DFT results

crystal	space group	method	density ρ [g/cm3]	E_hull (compound itself excluded from the hull) [meV atom⁻¹]	E_coh [eV atom⁻¹]	DOS at EF [per eV per atom]
LiPd2Al	#225	r2SCAN	7.66	-40	4.15	0.42